Task: estimate the HSE result for a vacancy of Zr in monoclinic ZrO2 (P21/c) (charge -3, spin 1/2, about C1 symmetry, nucleus: Zr with 7 O at 2.04 to 2.29 Å, 2.06 Å from the atom with the most spin) (remark: this charge is never the stable one; the isotropic part is numerically unsure by about 3 MHz; the isotropic part lacks core polarization).
Answer: A(⁹¹Zr) principal value (smallest in magnitude) 8.13 MHz, intermediate-magnitude principal value of the ⁹¹Zr hyperfine tensor 12.7 MHz and A(⁹¹Zr) principal value (largest in magnitude) 13.2 MHz

Q: What does HSE give for the Zr vacancy in ordered Hf0.5Zr0.5O2 (Pc) (polar orthorhombic phase, Hf and Zr in alternate (001) planes, charge -3, spin 1/2, about C1 symmetry, nucleus: Zr with 7 O at 2.01 to 2.28 Å, 2.13 Å from the atom with the most spin) (remark: this charge is never the stable one; the isotropic part is numerically unsure by about 3 MHz; the isotropic part lacks core polarization)?
A: The A(⁹¹Zr) principal value (smallest in magnitude) is 8.90 MHz, the intermediate-magnitude principal value of the ⁹¹Zr hyperfine tensor is 12.4 MHz and the A(⁹¹Zr) principal value (largest in magnitude) is 12.8 MHz.